Simulation summary

crystal  symmetry  case  functional  DOS within ~0.2 eV of E_F [states/eV per atom]
Pd4Au3 (001)  #71  9.9 Å film  r2SCAN+D3(BJ)-ATM  1.032